Computed values

Crystal; Space group; Case; experimental value; Method; Result
KGaAl₂SnP₄; P6₃mc; -; -; r²SCAN+rVV10; "shear elastic modulus 39 GPa; elastic modulus (E) 96 GPa"
Y₃Al₃V₂O₁₂; Ia-3d; -; -; HSE06; "computed E_g (direct) 3.19 eV; computed SOC-corrected band gap 3.19 eV"
YGaTe₂; R-3m; -; -; HSE06+D3; magnetic moment per atom 0.00 μ_B/atom
Ba3CaMg5Bi6; P31m; wavelength: 980, thickness: 1000, diameter: 20, bias: 1, gap: HSE06, bands: hse06; -; AMSET (on HSE06's bands); "electron drift mobility in the photodiode 1335.8 cm² V⁻¹ s⁻¹; mobility μ_p of holes in the photodiode material 81.4 cm² V⁻¹ s⁻¹"
CaCu2SnO4; C2/m; -; -; r2SCAN; ΔE_f -1.71 eV per atom
Pd₂SnS₆; P-3m1; -; -; r²SCAN+rVV10; magnetic moment per atom 0.00 μ_B/atom
CsSH; I4/m; -; CsSH (Pm-3m): formation enthalpy -263.2 kJ/mol; r2SCAN; ΔE_f -0.94 eV per atom
Bi₃Co₂NbO₉; Pc; -; -; r²SCAN+U; computed E_g (direct) 2.53 eV